{"formula": "cubic GdCu4In", "sg": "F-43m", "xc": "r2SCAN meta-GGA", "volume per atom [A^3/atom]": 16}
{"formula": "monoclinic V3Si2O8", "sg": "P21/c", "xc": "r2SCAN meta-GGA", "K0 [GPa]": 138}